{"formula": "MgZrC3N6", "sg": "#182", "xc": "r2SCAN", "formation energy from the elements [eV/atom]": -0.62}
{"formula": "TlCuSn4Te5", "sg": "I-4", "xc": "r2SCAN", "formation energy from the elements [eV/atom]": -0.20}